Simulation summary

When a Zn atom (neighbours O at 1.97, 1.99 and 1.99 Å; nearest metal Ga at 2.89 Å; 1.75 Å from the defect) at an O vacancy with one H 2.5 Å away (charge 0; as H on metal; the missing O was bonded to 1 Ga and 2 Zn; the metals nearest to the vacant site are Ga at 1.7 Å, Zn at 1.8 Å, Zn at 2.2 Å, Ga at 3.5 Å and Zn at 3.6 Å) in InGaZnO4 (amorphous, low density, 5.24 g/cm³) is calculated with HSE06 on r2SCAN geometries (remark: not checked against measurements; a learned potential made the glass; the isotropic part lacks core polarization; this form is never the stable one in HSE06), the ⁶⁷Zn isotropic hf coupling is 282 MHz, the smallest-magnitude principal component of the zinc-67 hyperfine interaction is 272 MHz, the ⁶⁷Zn hyperfine tensor eigenvalue of second-largest magnitude is 273 MHz and the principal value of A(⁶⁷Zn) with the largest magnitude is 301 MHz. We ran DFT (r2SCAN) on a Zn atom (neighbours O at 1.95, 1.98, 1.98 and 2.13 Å; nearest metal Zn at 2.66 Å; 4.02 Å from the defect) at an O vacancy holding one H (charge 0; as H on metal; the missing O was bonded to 1 Ga and 3 Zn; nearest metals Zn at 1.9 Å, Zn at 2.1 Å, Ga at 2.1 Å, Zn at 3.0 Å and Ga at 3.3 Å) in amorphous Ga-Zn oxide (Ga:Zn = 1:1) (remark: not checked against measurements; a learned potential made the glass; the structure isn't a minimum in HSE06; it may ionize in a larger cell; the isotropic part lacks core polarization; this form is never the stable one in HSE06) and found that its ⁶⁷Zn isotropic hf coupling is 82.2 MHz, its smallest-magnitude principal component of the zinc-67 hyperfine interaction is 78.7 MHz, its ⁶⁷Zn hyperfine tensor eigenvalue of second-largest magnitude is 80.3 MHz and its principal value of A(⁶⁷Zn) with the largest magnitude is 87.4 MHz.